Relaxed structures from a DFT study of interstitial H in amorphous In-Ti oxide (In:Ti = 5:1)

They can include metastable forms and reference structures, such as a clean host or a free molecule. Learned potentials proposed many of the starting structures, and made any amorphous part.

A periodic cell (HIn50O95Ti10, charge -1), relaxed in r2SCAN:
156
Lattice="12.6424 0 0 0 12.6424 0 0 0 12.6424" pbc="T T T"
O 9.968 8.861 0.107
In 0.281 0.309 0.226
O 6.359 2.949 0.248
In 11.771 9.907 0.352
O 5.992 12.565 0.442
O 11.308 5.997 0.51
Ti 0.473 6.583 0.491
O 0.996 10.942 0.599
O 8.451 1.344 0.728
O 4.891 7.375 0.703
In 3.919 0.18 0.945
O 0.788 4.639 0.85
O 8.27 10.891 0.902
O 8.533 5.749 1.042
Ti 6.558 6.598 0.954
In 6.066 10.448 1.042
In 8.294 3.573 1.125
In 11.773 3.304 1.195
In 9.861 12.45 1.175
O 0.059 8.203 1.287
O 3.925 10.656 1.545
O 2.115 6.556 1.657
O 1.887 0.496 1.796
O 11.651 1.201 1.838
O 3.291 3.841 1.782
In 3.35 8.375 1.777
O 7.037 8.482 1.863
In 9.099 9.298 2.062
In 5.292 3.313 2.18
In 7.057 0.661 2.26
O 10.848 10.665 2.27
O 10.137 3.634 2.444
Ti 1.96 4.851 2.409
O 5.984 5.439 2.373
In 10.19 5.824 2.416
In 1.938 11.067 2.515
O 4.914 1.115 2.611
O 7.326 2.752 2.876
O 9.022 0.186 3.14
O 10.281 7.834 3.054
O 6.301 11.136 3.138
O 0.532 3.474 3.163
O 12.358 5.891 3.173
O 1.851 9.056 3.308
In 0.656 1.345 3.441
In 12.626 7.973 3.397
In 9.959 2.01 3.74
O 4.376 8.122 3.651
In 6.255 9.093 3.886
O 8.873 5.615 3.995
O 0.598 11.853 3.989
O 2.242 5.024 4.182
O 8.447 9.63 4.162
O 3.2 11.311 4.248
O 5.037 3.437 4.298
In 11.423 10.929 4.272
In 4.91 12.423 4.288
In 5.721 5.765 4.496
Ti 0.249 4.829 4.642
O 6.833 0.56 4.671
O 11.617 1.377 4.724
In 8.915 7.591 4.74
O 2.354 1.493 4.836
In 8.22 11.63 4.819
O 6.851 7.437 4.933
O 11.928 9.061 4.998
In 6.862 2.61 5.089
In 3.259 9.248 5.062
In 3.196 3.368 5.304
O 11.344 4.341 5.408
O 8.941 2.559 5.494
O 0.62 6.65 5.517
O 10.117 11.677 5.639
O 5.218 9.945 5.688
In 1.956 12.266 5.726
In 9.186 4.69 5.793
O 6.987 4.635 5.872
O 4.124 5.332 5.933
O 1.262 4.009 6.365
O 9.835 6.727 6.395
O 4.736 12.478 6.415
In 10.974 0.614 6.618
In 11.782 7.723 6.648
O 2.157 10.33 6.566
In 2.318 6.139 6.671
O 7.599 10.918 6.797
O 0.26 12.517 6.875
O 3.243 8.031 7.042
Ti 5.797 10.96 7.114
H 10.862 2.283 7.206
O 6.544 2.319 7.296
O 3.988 3.105 7.383
In 11.84 3.796 7.426
In 5.589 4.591 7.479
O 5.671 6.69 7.588
O 10.509 9.025 7.698
O 9.528 4.171 7.906
O 11.82 5.811 7.972
In 4.893 1.213 8.089
In 8.439 9.383 8.102
In 8.353 2.425 8.226
Ti 2.034 9.408 8.153
O 9.413 0.614 8.275
Ti 4.815 7.973 8.33
O 0.591 8.224 8.303
In 2.184 3.343 8.393
O 6.015 9.438 8.372
O 2.774 0.973 8.573
O 0.29 2.328 8.575
O 2.017 5.487 8.64
In 9.819 6.263 8.651
O 8.136 7.437 8.755
O 5.449 11.906 8.774
In 0.713 12.612 8.849
O 3.475 9.24 9.343
O 1.477 10.728 9.259
O 11.425 11.696 9.289
O 6.302 4.614 9.421
In 11.361 9.5 9.545
In 0.312 6.406 9.638
O 9.3 10.184 9.838
Ti 9.989 12.638 9.952
O 4.973 7.277 10.061
In 6.967 6.487 10.235
O 11.014 7.311 10.164
In 4.918 10.56 10.237
O 5.306 1.775 10.269
O 8.299 2.576 10.34
O 11.718 4.106 10.291
O 10.877 1.66 10.42
O 1.901 3.027 10.424
Ti 12.597 2.5 10.479
O 9.13 5.291 10.524
In 3.13 1.011 10.626
Ti 9.855 3.568 10.737
O 0.964 0.532 10.827
O 8.461 12.36 10.931
O 12.62 9.414 11.147
In 5.471 3.795 11.151
In 1.888 10.224 11.38
O 3.49 11.676 11.376
O 1.228 6.536 11.484
In 7.093 1.125 11.645
O 3.716 4.842 11.58
In 3.659 6.898 11.639
In 8.324 9.857 11.615
O 7.842 7.718 11.723
O 6.224 10.008 11.654
In 9.755 6.832 11.959
O 6.358 5.567 12.116
O 2.828 8.659 12.342
O 11.114 11.916 12.27
O 0.318 2.419 12.372
In 2.317 3.565 12.407
O 3.509 1.858 12.455
O 10.03 3.477 12.47

A periodic cell (HIn50O95Ti10, charge -1), relaxed in HSE06:
156
Lattice="12.6424 0 0 0 12.6424 0 0 0 12.6424" pbc="T T T"
O 9.973 8.852 0.11
In 0.279 0.312 0.24
O 6.353 2.964 0.255
In 11.768 9.909 0.358
O 5.984 12.583 0.445
O 11.287 5.995 0.529
Ti 0.461 6.564 0.492
O 0.999 10.942 0.598
O 8.434 1.327 0.73
O 0.793 4.635 0.842
O 4.892 7.377 0.758
O 8.264 10.868 0.875
In 3.92 0.2 0.988
Ti 6.554 6.573 0.993
In 6.05 10.47 1.023
In 8.288 3.554 1.135
O 8.488 5.723 1.062
In 11.777 3.302 1.199
In 9.84 12.435 1.176
O 0.048 8.194 1.267
O 3.908 10.695 1.526
O 2.091 6.545 1.668
O 1.871 0.497 1.811
O 3.294 3.839 1.779
In 3.317 8.368 1.779
O 11.649 1.22 1.856
O 7.047 8.461 1.852
In 9.088 9.287 2.054
In 5.287 3.306 2.207
In 7.051 0.66 2.268
O 10.83 10.638 2.284
O 10.136 3.633 2.441
Ti 1.959 4.834 2.404
O 5.964 5.433 2.4
In 10.161 5.817 2.412
In 1.932 11.079 2.514
O 4.918 1.102 2.641
O 7.303 2.744 2.868
O 10.246 7.82 3.046
O 9.023 0.184 3.125
O 0.536 3.496 3.143
O 6.292 11.124 3.101
O 12.343 5.912 3.196
O 1.829 9.078 3.292
In 0.656 1.372 3.437
In 12.607 7.987 3.358
O 4.353 8.21 3.632
In 9.983 1.994 3.711
In 6.253 9.087 3.861
O 8.871 5.609 4.005
O 0.573 11.859 3.983
O 2.239 5.009 4.167
O 8.433 9.626 4.156
O 5.043 3.403 4.325
In 11.423 10.901 4.267
O 3.183 11.348 4.255
In 4.938 12.378 4.305
In 5.751 5.722 4.524
Ti 0.262 4.876 4.643
O 6.86 0.534 4.654
O 11.635 1.419 4.723
In 8.901 7.58 4.732
In 8.244 11.618 4.824
O 2.314 1.506 4.861
O 6.837 7.426 4.898
O 11.926 9.037 4.979
In 6.876 2.583 5.098
In 3.268 9.295 5.057
In 3.194 3.363 5.32
O 8.952 2.569 5.437
O 11.376 4.366 5.407
O 0.633 6.628 5.55
O 10.142 11.717 5.605
O 5.24 9.996 5.654
In 1.893 12.27 5.702
In 9.211 4.679 5.782
O 6.993 4.61 5.889
O 4.124 5.316 5.922
O 1.292 4.014 6.376
O 9.849 6.746 6.375
O 4.827 12.489 6.425
In 10.986 0.657 6.592
In 11.783 7.723 6.649
O 2.154 10.347 6.559
In 2.342 6.145 6.683
O 7.626 10.885 6.798
O 0.248 12.542 6.908
O 3.253 8.046 7.021
Ti 5.833 10.959 7.107
H 10.875 2.331 7.192
O 6.554 2.311 7.31
O 3.996 3.102 7.406
In 11.897 3.805 7.398
In 5.592 4.573 7.487
O 5.617 6.663 7.605
O 10.525 9.033 7.708
O 9.507 4.189 7.872
O 11.815 5.797 7.99
In 4.906 1.2 8.108
In 8.442 9.333 8.095
Ti 2.037 9.411 8.134
O 9.434 0.684 8.237
In 8.346 2.471 8.247
Ti 4.811 7.972 8.326
O 0.63 8.204 8.268
O 6.011 9.413 8.323
In 2.203 3.354 8.413
O 2.798 0.967 8.6
O 0.307 2.359 8.591
O 2.018 5.491 8.639
In 9.824 6.239 8.65
O 8.129 7.385 8.717
O 5.475 11.883 8.768
In 0.698 12.583 8.874
O 1.46 10.701 9.248
O 3.482 9.243 9.304
O 11.378 11.716 9.323
O 6.288 4.618 9.437
In 0.321 6.438 9.62
In 11.306 9.519 9.571
O 9.24 10.1 9.845
Ti 9.983 0.09 9.915
O 4.997 7.314 10.069
O 11.013 7.319 10.145
In 6.97 6.481 10.231
In 4.911 10.552 10.22
O 5.323 1.774 10.294
O 8.326 2.594 10.343
O 11.729 4.09 10.339
O 10.886 1.69 10.423
O 1.906 3.031 10.436
Ti 12.623 2.511 10.484
O 9.168 5.277 10.529
In 3.123 0.983 10.637
O 0.948 0.545 10.823
Ti 9.881 3.562 10.769
O 8.489 12.421 10.88
O 12.596 9.45 11.14
In 5.474 3.801 11.166
O 3.467 11.637 11.325
In 1.88 10.196 11.39
O 1.152 6.546 11.494
In 7.094 1.127 11.647
O 3.713 4.843 11.583
In 8.307 9.797 11.624
O 6.216 10.016 11.647
In 3.751 6.893 11.674
O 7.876 7.688 11.693
In 9.785 6.832 11.939
O 6.319 5.605 12.129
O 2.835 8.626 12.332
O 11.134 11.917 12.335
O 0.316 2.41 12.379
In 2.324 3.558 12.409
O 3.473 1.824 12.459
O 10.022 3.464 12.49
